Crystal & Space group & Method & Remark & Excess enthalpy over a mechanical mixture of Pm$\bar{3}$m Ba$_{3}$AlO and Pm$\bar{3}$m Sr$_{3}$AlO [meV/atom] \\
\hline
barium strontium aluminum oxide BaSr$_{2}$AlO & P4/mmm & DFT (PBEsol) & doubtful: the cell and its end members may not have kept one structure & 8.482 \\